DFT results

gaseous Mo(NH3), name: amminemolybdenum by binary-encounter-Bethe (BEB) theory on Hartree-Fock orbitals with an ωB97M-V threshold (remark: not checked against measurements; Hartree-Fock's electronic state may differ from DFT's; a ground state's spin is unsure) => peak electron-impact TICS 10.4 Å², energy of the electron-impact ionisation cross-section maximum 58 eV